rev-vdW-DF2//r²SCAN+rVV10 gives the reaction O-H* + Ta(NMe2)5 → O-Ta(NMe2)4* + HNMe2 (first ligand exchange) on OH-functionalized amorphous SiO2 (4.1 groups/nm²) (calculated in a cell of 1.45 square nanometers) (remark: r2SCAN+rVV10 missed its lab check on barriers; a barrierless path may exist; a lower path may exist; one patch of a glass that a learned potential made) an E(TS) − E(adsorbed reactants) of 0.02 eV, a TS energy relative to isolated reactants of -1.16 eV, a reverse activation energy relative to the adsorbed products of 0.58 eV and a maximum rise in energy from any state to a later one on the full reaction and desorption profile of 0.35 eV.